non-crystalline In-Ga oxide of metal composition In:Ga = 1:5, In atom (neighbours O at 2.00, 2.02, 2.13, 2.22, 2.55 and 2.57 Å; nearest metal Ga at 3.17 Å), no defects, quench #2
functional: LAK ΔSCF on r²SCAN geometries
remark: not checked against measurements; a learned potential made the glass
In 3d binding energy relative to the average for indium in the defect-free film: 0.07 eV

a-InGaZnO4 model prepared by cooling at 3 K/ps, In atom (neighbours O at 1.98, 2.05, 2.06, 2.25 and 2.32 Å; nearest metal Zn at 2.91 Å), no defects, quench #3
functional: r²SCAN ΔSCF
remark: not checked against measurements; a learned potential made the glass
In 3d binding energy relative to the average for indium in the defect-free film: -0.32 eV

amorphous In-Ga-Zn-O (In:Ga:Zn = 4:2:3), In atom (neighbours O at 2.09, 2.09, 2.12, 2.17 and 2.20 Å; nearest metal In at 3.05 Å; 2.41 Å from the defect) at interstitial H (charge +1; as a hydroxyl; nearest metals Zn at 2.4 Å, In at 2.4 Å, In at 2.7 Å, In at 2.8 Å and In at 3.0 Å)
functional: r²SCAN ΔSCF
remark: not checked against measurements; a learned potential made the glass; without the cell's charged background, about 0.2 eV higher per unit of positive charge
In 3d binding energy relative to the average for indium in the defect-free film: -0.23 eV

amorphous In2O3, In atom (neighbours O at 2.12, 2.13, 2.14, 2.15 and 2.25 Å; nearest metal In at 3.23 Å; 2.0 Å from the defect) at an O vacancy (charge +2; the missing O was bonded to 4 In; nearest metals In at 2.0 Å, In at 2.4 Å, In at 2.5 Å, In at 2.7 Å and In at 3.2 Å)
functional: HSE06 ΔSCF on r²SCAN geometries
remark: not checked against measurements; a learned potential made the glass; includes a lasting rearrangement of the glass; without the cell's charged background, about 0.2 eV higher per unit of positive charge
In 3d binding energy relative to the average for indium in the defect-free film: 0.56 eV